DFT (r2SCAN) run on O vacancy in the near-interface region of SiO₂ on polar-face 4H-SiC, depth 3.1 Å from interface 1 into amorphous SiO₂, 4H-SiC Si face (0001), site bonded to 2 Si (remark: one site in one model; one charge is only metastable; the same calculation in HSE06 missed its lab check) finished: ε(+1/0) − E_VBM, 4H-SiC = -0.31 eV